Simulation summary

r²SCAN+SOC predicts that Sb_N (q = 0) in Ga4NP2Sb (P3m1) (32-atom supercell, referenced to the pure elements) (remark: doubtful: it includes the strain energy of another functional's geometry) has a defect formation enthalpy ΔHf of -0.99 eV.

HSE06 predicts that Pd_Ta (q = 0) in Ta2Pd9Zn (P4/mmm) (24-atom supercell, referenced to the pure elements) (remark: doubtful: it includes the strain energy of another functional's geometry) has a defect formation enthalpy ΔHf of 1.96 eV.

r²SCAN gives V_Se (q = 0) (site 2 of 3) in As2Se3 (C2/m) (supercell size: 30 atoms, chemical potential limit: As-rich) (remark: doubtful: it includes the strain energy of another functional's geometry) a defect formation enthalpy ΔHf of 0.80 eV.

r²SCAN+SOC predicts that Ga_Ge (q = 0) (site 5 of 5) in Ti4GaGe7 (C2) (48-atom supercell, referenced to the pure elements) (remark: doubtful: it includes the strain energy of another functional's geometry) has a defect formation enthalpy ΔHf of -0.12 eV.

GGA-PBEsol predicts that Te_S (q = 0) (next to 2 Cd and 2 Hg) in ordered Cd0.5Hg0.5S0.5Te0.5 (Pm) (24-atom supercell, referenced to the pure elements) has a defect formation enthalpy ΔHf of 0.37 eV.

HSE06+D3(BJ) predicts that Sn_Ti (q = 0) in TiSnSe2Te2 (P2/m) (24-atom supercell, referenced to the pure elements) (remark: doubtful: it includes the strain energy of another functional's geometry) has a defect formation enthalpy ΔHf of 2.01 eV.

HSE06 predicts that a neutral Ge vacancy (next to 1 Ge and 3 Si) in SiGe (Amm2) (under +1.5% of biaxial strain in the (10-10) plane, 32-atom cell, Ge-rich) (remark: doubtful: it includes the strain energy of another functional's geometry) has a defect formation enthalpy ΔHf of 3.16 eV.

GGA-PBEsol predicts that V_W (q = 0) in WCrB (Immm) (30-atom supercell, referenced to the pure elements) has a defect formation enthalpy ΔHf of 4.30 eV.

r²SCAN+SOC gives H_i (q = 0) in Sc2Pd2Ge3 (P21/m) (28-atom supercell, referenced to the pure elements) (remark: doubtful: it includes the strain energy of another functional's geometry) a defect formation enthalpy ΔHf of 0.43 eV.

vdW-DF3-opt1 gives a neutral Ga vacancy in GaGeSe (R-3m) (24-atom cell, from the pure elements) (remark: doubtful: it includes the strain energy of another functional's geometry) a defect formation enthalpy ΔHf of 2.49 eV.

r²SCAN+D3(BJ)-ATM predicts that V_Pd (q = 0) (site 1 of 4) in Pd9CuIn2 (P4/mmm) (24-atom supercell, referenced to the pure elements) has a defect formation enthalpy ΔHf of 1.19 eV.

PET-OMAD-S+D3(BJ) (machine-learned potential) predicts that As_Pt (q = 0) in PtSbAs (P213) (48-atom supercell, referenced to the pure elements) has a defect formation enthalpy ΔHf of 2.35 eV.